Computed values

calcium ruthenium lead oxide (CaRuPb2O6) in #148, +3% uniaxial strain along [1-100] by HSE06 => density of states within about 0.2 eV of the Fermi level 0.176 states/eV per atom, spin polarisation near the Fermi level 99.78 %, largest spin moment on one atom 1.532 μB
tin zinc nitride (Sn2ZnN) in #194 by LDA (remark: doubtful) => density of states within about 0.2 eV of the Fermi level 0.381 states/eV per atom
MgFePd6 intermetallic in #123, -2% biaxial strain in the (001) plane by PBEsol => density of states within about 0.2 eV of the Fermi level 0.885 states/eV per atom, spin polarisation near the Fermi level -7.84 %, largest spin moment on one atom 3.159 μB, magnetocrystalline anisotropy (positive for an easy axis) 0.023 meV/atom, magnetocrystalline anisotropy per volume (positive for an easy axis) 0.260 MJ/m³, orbital moment of the most magnetic element 0.058 μB
PtAu8 intermetallic in #139 by optPBE-vdW => density of states within about 0.2 eV of the Fermi level 0.301 states/eV per atom
AgCu3 intermetallic in #59, on the lattice of AgAl3 by r2SCAN => density of states within about 0.2 eV of the Fermi level 0.340 states/eV per atom
AgZnIn2 in R-3m, +2.4% biaxial strain in the (0001) plane by r2SCAN+rVV10+SOC => density of states within about 0.2 eV of the Fermi level 0.311 states/eV per atom, energy relative to the unstrained cell 5.823 meV/atom, mean in-plane stress, positive in tension 1.740 GPa
calcium indium vanadium fluoride (CaInVF6) in #149 by optPBE-vdW (remark: doubtful: the run may have ended in a false, metastable or unconverged electronic or spin state) => density of states within about 0.2 eV of the Fermi level 0.916 states/eV per atom, spin polarisation near the Fermi level 100 %
1T-zirconium ditelluride, +2% uniaxial strain along [11-20] by LDA => density of states within about 0.2 eV of the Fermi level 0.336 states/eV per atom, mean Fermi velocity 5.440 10⁵ m/s, energy relative to the unstrained cell 2.214 meV/atom, uniaxial stress, positive in tension 1.412 GPa